Simulation summary

| Formula | Symmetry | Functional | Cell volume per atom [Å^3/atom] |
|---|---|---|---|
| TlY2F7 | C2/m | GGA-PBE | 14 |
| LaPdCu | Pnma | r²SCAN | 21 |